Simulation summary

compound, symmetry, case, theory, theoretical band gap [eV]
ordered LiSn0.5Ge0.5SeS, #8, -, DFT-HSE06, 2.41
Tl3H2Br, #71, under an applied pressure of 1.5 GPa, PBEsol+D3(BJ), 0.00
AgInSn2, #123, -, AM05, 0.00
Li2RaGeSe4, #121, -, DFT-HSE06, 2.41